First-principles data

formula & theory & result \\
\hline
LaPd3(111) [Pm-3m]/Ti2AlN(0001) [P6_3/mmc] & r2SCAN+rVV10 & interfacial work of separation 3.86 J/m2; d_min (film–substrate) 2.74 Å; CPD -1.20 eV \\
gadolinium aluminate (100) [Pnma]/barium stannate (110) [Pm-3m] & r2SCAN+rVV10 & interfacial work of separation 2.02 J/m2; d_min (film–substrate) 1.84 Å; interface dipole Δ 0.578 eV \\